Simulation summary

When TaPt2Se2S3Te [Cm] is calculated with HISS, the calculated energy band gap is 0.0 eV. We ran PBEsol+D3(BJ) on NaO2F2 [C2/m, No. 12] and found that its calculated energy band gap is 0.0 eV. We ran r2SCAN on WN [Cm] and found that its calculated energy band gap is 0.0 eV. When Hf2IClBr4 [Pm, No. 6] is calculated with rVV10, the calculated energy band gap is 0.0 eV. We ran PBEsol on Ti2Si [P4/nmm] and found that its calculated energy band gap is 0.0 eV. We ran HSE06 on Ba3SrTa2O9 [P-3m1, No. 164] (+2% biaxial strain in the (0001) plane) and found that its calculated energy band gap is 4.7 eV. We ran HSE06 on HfMoSn2S8 [C2/m] (+1.5% biaxial strain in the (010) plane) and found that its calculated energy band gap is 0.0 eV. When V7Re [I4/mmm, No. 139] is calculated with HSE06, the calculated energy band gap is 0.0 eV. We ran HSE06 on K2PtS2 [Cmc2_1, No. 36] and found that its calculated energy band gap is 2.4 eV. When Pt4Si3Ge [Pm] is calculated with HISS+SOC, the calculated energy band gap is 0.0 eV. We ran HSE06 on AgCuVSO3 [P1] and found that its calculated energy band gap is 0.0 eV. When ZnB2GeO6 [R-3, No. 148] is calculated with HSE06, the calculated energy band gap is 6.1 eV. When CaGaAsO [P6_3mc, No. 186] (on the lattice of CaAlAsO) is calculated with HSE06, the calculated energy band gap is 2.5 eV. We ran HSE06 on Ga5P4Sb [Imm2] and found that its calculated energy band gap is 1.4 eV. When MgHfZn [P4/nmm, No. 129] is calculated with HISS, the calculated energy band gap is 0.0 eV. When Al5InAs6 [P-31m, No. 162] (-1% uniaxial strain along [1-100]) is calculated with PBEsol, the calculated energy band gap is 0.0 eV. We ran RS-DDH on RbAuF6 [R-3, No. 148] and found that its calculated energy band gap is 6.7 eV. We ran HSE06 on BaSrCuZn [R3m, No. 160] and found that its calculated energy band gap is 0.0 eV. When ZrNbMo [P3m1, No. 156] is calculated with HSE06, the calculated energy band gap is 0.0 eV. We ran HSE06 on ZnMoN2 [P6_3/mmc, No. 194] (+1% biaxial strain in the (0001) plane) and found that its calculated energy band gap is 1.0 eV. We ran HSE06 on NaAlS2 [C2/c, No. 15] and found that its calculated energy band gap is 4.5 eV. When IrCoNi2Si2 [P4mm, No. 99] is calculated with HSE06, the calculated energy band gap is 0.0 eV. When Cu2YGaS4 [I-4, No. 82] (on the lattice of Cu2InGaS4) is calculated with MS0, the calculated energy band gap is 1.7 eV. We ran HSE06 on Ag2HgGeTe4 [I-4, No. 82] (-0.75% biaxial strain in the (001) plane) and found that its calculated energy band gap is 0.6 eV.